First-principles data

Within r2SCAN+U+rVV10, Tl5V3Cl12 in #189 is found to have a V atomic magnetic moment μ(V) of 2.28 μB. Within r2SCAN, Sr2LaIn in P4mm is found to have a La atomic magnetic moment μ(La) of 0.37 μB and an In atomic magnetic moment μ(In) of -0.10 μB. Gd3CoNi in #12 was studied in r2SCAN, where its Co atomic magnetic moment μ(Co) equals -1.43 μB and its Ni atomic magnetic moment μ(Ni) equals -0.16 μB. Within r2SCAN+U+rVV10, CsCo2RhCl8 in #148 is found to have a Co atomic magnetic moment μ(Co) of 2.55 μB and a Rh atomic magnetic moment μ(Rh) of 0.04 μB. Rb3GdSb2O6 in #164 was studied in r2SCAN, where its Gd atomic magnetic moment μ(Gd) equals 6.86 μB. Within r2SCAN, MnCoPd6 in #123 is found to have a Mn atomic magnetic moment μ(Mn) of 4.15 μB and a Co atomic magnetic moment μ(Co) of 2.34 μB. Within r2SCAN, Sr3Rh2 in #65 is found to have a Rh atomic magnetic moment μ(Rh) of 0.29 μB. CaCuMgF6 in #15 was studied in r2SCAN+U, where its Cu atomic magnetic moment μ(Cu) equals 0.82 μB. K2CuP4O12 in #9 was studied in r2SCAN, where its Cu atomic magnetic moment μ(Cu) equals 0.75 μB. Within r2SCAN+rVV10, C10H10MnN8O6 in #2 is found to have a Mn atomic magnetic moment μ(Mn) of 4.23 μB. Y2Zr2GaSb in #107 was studied in r2SCAN, where its Zr atomic magnetic moment μ(Zr) equals 0.49 μB. Ac2NpPuN6 in P21/c was studied in r2SCAN, where its Np atomic magnetic moment μ(Np) equals -1.05 μB and its Pu atomic magnetic moment μ(Pu) equals 2.05 μB. Y4RhSb in #15 was studied in r2SCAN, where its Rh atomic magnetic moment μ(Rh) equals -0.11 μB. Within r2SCAN, CsNaTcF6 in #163 is found to have a Tc atomic magnetic moment μ(Tc) of 1.74 μB and a F atomic magnetic moment μ(F) of 0.07 μB. Within r2SCAN, Y6In2O in #225 is found to have an Y atomic magnetic moment μ(Y) of 0.18 μB, an In atomic magnetic moment μ(In) of -0.06 μB and an O atomic magnetic moment μ(O) of 0.03 μB. NaNpF6 in #225 was studied in r2SCAN+U, where its Np atomic magnetic moment μ(Np) equals 1.78 μB. Cs2Zn3NpF12 in #166 was studied in r2SCAN, where its Np atomic magnetic moment μ(Np) equals 2.58 μB. Hf6VRh5 in #59 was studied in r2SCAN, where its V atomic magnetic moment μ(V) equals 2.13 μB. Within r2SCAN+U+rVV10, NiSnF6·6H2O in #148 is found to have a Ni atomic magnetic moment μ(Ni) of 1.75 μB. K2NaGdCl6 in #225 was studied in r2SCAN+rVV10, where its Gd atomic magnetic moment μ(Gd) equals 6.93 μB. Within r2SCAN+U, Na2Fe(SO4)2·4H2O in P21/c is found to have a Fe atomic magnetic moment μ(Fe) of 3.50 μB. Within r2SCAN+rVV10, Cs2LiPuAt6 in #225 is found to have a Pu atomic magnetic moment μ(Pu) of 4.97 μB. CrRu3Ga2 in P4/mmm was studied in r2SCAN, where its Cr atomic magnetic moment μ(Cr) equals 2.06 μB. C16H12CoN6S2 in #15 was studied in r2SCAN+rVV10, where its Co atomic magnetic moment μ(Co) equals 2.53 μB.